Ga4ZnMgO8 (F-43m); r2SCAN meta-GGA; energy of mixing ΔE_mix (reference states: ZnGa2O4 and MgGa2O4, both in space group Fd-3m): -1.357 meV/atom